Computed values

With N12, we obtain for Sr2TiPtO6 (I4/m) a ΔHf of -2.3 eV atom⁻¹.
With OFR2, we obtain for MnRhCoAl (F-43m) a ΔHf of -0.5 eV atom⁻¹.
With PET-OMAD-S (machine-learned potential), we obtain for B6P (R-3m) a ΔHf of -0.3 eV atom⁻¹. Experimentally, B6P (R-3m) has a formation enthalpy of -0.19204 eV/atom (298 K, from white phosphorus; uncertainty up to 25 kcal/mol; assumed Debye temperature used, vapour equilibrium).
Calculations on Al5PAs3Sb (Imm2) with MS-PBEl yield a ΔHf of -0.5 eV atom⁻¹.